Crystal & Space group & Theory & Result \\
\hline
Ca$_3$NiP$_4$ & Immm, orthorhombic & r²SCAN & nickel 3d occupation number per atom 8.9; normalized first moment of the occupied Ni 3d projected density of states about E$_F$ -2.29 eV; phosphorus 3p occupation number per atom 4.2; normalized first moment of the occupied P 3p projected density of states about E$_F$ -3.43 eV \\
Li$_4$PtRhO$_6$ & C2, monoclinic & r²SCAN & platinum 5d occupation number per atom 7.6; VBM-referenced center of mass of the occupied Pt 5d partial DOS -4.03 eV; rhodium 4d occupation number per atom 7.0; VBM-referenced center of mass of the occupied Rh 4d partial DOS -3.21 eV; oxygen 2p occupation number per atom 5.0; VBM-referenced center of mass of the occupied O 2p partial DOS -3.61 eV \\
SmGa & Cmcm & r²SCAN & samarium 5d occupation number per atom 2.0; normalized first moment of the occupied Sm 5d projected density of states about E$_F$ -1.39 eV; gallium 4s occupation number per atom 1.1; normalized first moment of the occupied Ga 4s projected density of states about E$_F$ -5.97 eV; gallium 4p occupation number per atom 2.3; normalized first moment of the occupied Ga 4p projected density of states about E$_F$ -1.58 eV \\
YRhO3 & C2/c & r²SCAN & yttrium 4d occupation number per atom 1.2; VBM-referenced center of mass of the occupied Y 4d partial DOS -4.47 eV; rhodium 4d occupation number per atom 7.3; VBM-referenced center of mass of the occupied Rh 4d partial DOS -2.63 eV; oxygen 2p occupation number per atom 4.9; VBM-referenced center of mass of the occupied O 2p partial DOS -4.14 eV \\
Sn2Se3 & P-3m1 & r²SCAN+rVV10 & tin 5s occupation number per atom 1.6; normalized first moment of the occupied Sn 5s projected density of states about E$_F$ -7.03 eV; tin 5p occupation number per atom 2.0; selenium 4p occupation number per atom 4.4; normalized first moment of the occupied Se 4p projected density of states about E$_F$ -3.44 eV \\
La2NiGe2 & C2/m & r²SCAN & germanium 4s occupation number per atom 1.3; normalized first moment of the occupied Ge 4s projected density of states about E$_F$ -8.42 eV; germanium 4p occupation number per atom 2.9; normalized first moment of the occupied Ge 4p projected density of states about E$_F$ -2.34 eV \\
BiCoSbO$_6$ & P4$_2$nm, tetragonal & r²SCAN+U & antimony 5s occupation number per atom 0.7; normalized first moment of the occupied Sb 5s projected density of states about E$_F$ -8.76 eV; antimony 5p occupation number per atom 1.0; normalized first moment of the occupied Sb 5p projected density of states about E$_F$ -5.35 eV; oxygen 2p occupation number per atom 5.0; normalized first moment of the occupied O 2p projected density of states about E$_F$ -3.24 eV \\
NbO2 & P21/c & r²SCAN & niobium 4d occupation number per atom 2.8; normalized first moment of the occupied Nb 4d projected density of states about E$_F$ -5.38 eV; oxygen 2p occupation number per atom 4.9; normalized first moment of the occupied O 2p projected density of states about E$_F$ -6.19 eV \\